Simulation summary

[optPBE-vdW] Li2PbGeSe4 (1 0 0) surface (I-42m), slab thickness = 10.3 Å: electron affinity = 4.42 eV
[DFT-r2SCAN] V2IrC, (11-20) slab, with a thickness of about 7 Å, orientation given in the ordered crystal's own axes: density of states within about 0.2 eV of the Fermi level = 0.818 states/eV per atom